At the r²SCAN level, Ge on Al's site in Ru2Al3 (I4/mmm) (the lowest of the inequivalent sites) (remark: not checked against measurements) shows a heat of solution of germanium (references: bulk Ge and bulk Al) of 0.63 eV.
At the HSE06 on r2SCAN geometries level, an O atom (bonded to 3 In and 1 Ga; 3.12 Å from the defect) at an O vacancy holding one H (charge -1; as H on metal; the missing O was bonded to 2 In and 1 Ga; nearest metals Ga at 1.9 Å, In at 2.1 Å, In at 2.3 Å, In at 3.2 Å and Ga at 3.3 Å) in amorphous indium gallium oxide with an atomic In:Ga ratio of 2:1 (remark: such values missed their lab check; a learned potential made the glass; metals trap two of the electrons, and in HSE06 such forms are almost never as stable as charge +1; the sign means little, as η is near 1) shows a ¹⁷O NMR quadrupolar coupling parameter C_Q of 1.72 MHz.
At the ωB97M-V/C-PCM//B3LYP-D4 level, Ge–Si bond cleavage in Ge(SiH₃)(OH)F-SiH₃ (a cluster model of SiGe) by HF in aqueous solution (plus 3 explicit H2O, etchant conc. 1 M, proceeding associatively on a path other than the lowest found) (remark: this method missed its lab check; ωB97M-V's barriers for Ge and SiGe are far above those from measured etch rates) shows a largest free energy barrier at 25 °C measured from the reactants or any preceding minimum of 171.0 kJ/mol.
At the PBEsol + non-self-consistent spin-orbit coupling on rescaled r2SCAN geometries level, an unsupported (100) film with a thickness of 0.73 nm, made of PtAl (P2₁3) (6 atomic layers, Al/Pt termination on both surfaces, each cut 0.92 Å above the next Al/Pt layer, ordered Cl adlayer on the top surface at 4.2 atoms/nm², T = 300 K, transport along the lower-conductance in-plane <100> direction) (remark: not checked against measurements) shows a ballistic conductance normalised to width of 3.15 G₀/nm, a ballistic conductance per unit cross-sectional area of 0.334 ×10¹⁵ S/m², a Sharvin conductance per unit area relative to the bulk value of 1.69, a CRTA conductivity divided by the bulk value at identical τ of 1.68 and a ballistic conductance ratio G/G_clean (same crystallographic direction) of 0.747.
According to LAK on r2SCAN geometries, an O atom (bonded to 1 In, 1 Ga and 2 Zn; 3.05 Å from the defect) at an O vacancy (charge +2; the missing O was bonded to 1 In, 1 Ga and 2 Zn; nearest metals Ga at 2.0 Å, Zn at 2.1 Å, Zn at 2.5 Å, In at 2.7 Å and Ga at 3.5 Å) in amorphous In-Ga-Zn oxide (In:Ga:Zn = 1:3:2) (remark: such values missed their lab check; a learned potential made the glass; includes a lasting rearrangement of the glass; the sign means little, as η is near 1) has a ¹⁷O NMR quadrupolar coupling parameter C_Q of 2.39 MHz.
According to PBEsol on HSE06 geometries, a Ga dangling bond (backed by three As) with added F (charge 0; 0.6 Å into the In0.5Ga0.5As from the interface; nearest its centre are F at 1.0 Å, Ga at 1.0 Å and As at 2.5 Å) in a stack of In₀.₅Ga₀.₅As(110) with an overlayer of Al₂O₃ (remark: atoms' shifts narrowly missed their lab check; one small model of the interface; the alloy is an ordered stand-in) has a defect-induced initial-state ΔEB(Al 2p) for one atom at a distance of 3.6 Å from the defect center of 0.07 eV, a defect-induced initial-state ΔEB(Al 2p) for one atom at a distance of 3.7 Å from the defect center of -0.16 eV, a defect-induced initial-state ΔEB(In 3d) for one atom at a distance of 4.4 Å from the defect center of -0.04 eV, a defect-induced initial-state ΔEB(Ga 2p) for one atom at a distance of 4.5 Å from the defect center of 0.08 eV, a defect-induced initial-state ΔEB(O 1s) for one atom at a distance of 4.6 Å from the defect center of -0.28 eV and a defect-induced initial-state ΔEB(In 3d) for one atom at a distance of 4.7 Å from the defect center of 0.07 eV.
At the DD-PBE0 level, interstitial O in amorphous InGaZnO4 (at a site where it rests at charge 0 as a peroxide ion, with O bonded to Ga at 1.86 Å, and O bonded to Zn at 2.01 Å, In at 2.15 Å) (remark: a learned potential made the glass; not checked against measurements, and a related check on crystals missed; a single hole may be bound too weakly; one site in one model; includes a lasting rearrangement of the glass; a lower form of another sort isn't counted) shows an effective electron–electron correlation energy U of -1.25 eV.
At the ωB97M-V/SMD//B3LYP-D4 level, the aqueous cleavage of the Ge-N bond of Ge(OH)3-NHGeH3 (a cluster model of germanium oxynitride) by water (3 further explicit waters, in pure water, associative path) (remark: this method missed its lab check) shows a largest free energy barrier at 25 °C measured from the reactants or any preceding minimum of 54.0 kJ/mol and a decadic logarithm of the Eyring–Polanyi rate per bond in s⁻¹ at 25 °C in neat water of 3.3.